Computed values

| Crystal | System | Functional | Remark | Ti 2p3/2 chemical shift referenced to the substrate's own Ti 2p3/2 line [eV] |
|---|---|---|---|---|
| surface-hydroxylated anatase TiO<sub>2</sub>(001) (4.7 OH_t/nm²) | Ti atom (in Br3Ti; bonded to 3 Br, and to 2 O of the surface) of the adsorbed product of the step O-H* + TiBr4 → O-TiBr3* + HBr, at a coverage of 0.78/nm² | HSE06 ΔSCF on r²SCAN+rVV10 geometries | its lab check passed, but had no case like this; the real surface's full reconstruction is left out; the product may have lower forms; less sure for a transition metal in a compound | -0.74 |
| bare C54-TiSi2(001) | surface Ti atom (bonded to 8 Si, and to C of the adsorbate; 0.1 Å above the adsorbate-free surface's top heavy atom) beside intact adsorbed BMe3, coverage 0.64 per nm² | PBEsol ΔSCF on r²SCAN+rVV10 geometries | its lab check passed, but had no case like this; the thin slab distorts; the surface is metastable, as it has a lower form; a bond of the surface opens | 0.72 |